First-principles data

SiCl4 adsorbed on bare hexagonal La2O3(0001) (coverage 0.83 per nm², intact) was studied in r2SCAN+rVV10 (remark: at best metastable, as a reacted form is lower in r2SCAN+rVV10), where its shortest Cl_ads–La_surf bond distance equals 3.02 Å, its shortest Si_ads–O_surf bond distance equals 1.68 Å and its largest change in silicon-chlorine bond length on adsorption equals 0.155 Å.